Calculated properties

Q: What does r²SCAN give for ZnSnO3 [R-3c]?
A: The minimum Zn–O interatomic distance is 1.92 Å and the minimum Sn–O interatomic distance is 2.06 Å.

Q: What does r²SCAN+rVV10 give for CsDySnI6 [P312]?
A: The minimum Dy–I interatomic distance is 3.03 Å, the minimum Sn–I interatomic distance is 3.16 Å and the minimum Cs–I interatomic distance is 3.75 Å.

Q: What does r²SCAN+rVV10 give for Ba5Sb5As2 [C2/m]?
A: The minimum Sb–As interatomic distance is 2.71 Å, the smallest antimony–antimony separation d_min is 3.07 Å, the minimum Ba–As interatomic distance is 3.41 Å and the minimum Ba–Sb interatomic distance is 3.46 Å.

Q: What does r²SCAN give for MgAl3Ge3 [R-3]?
A: The minimum Al–Ge interatomic distance is 2.51 Å and the minimum Mg–Ge interatomic distance is 2.84 Å.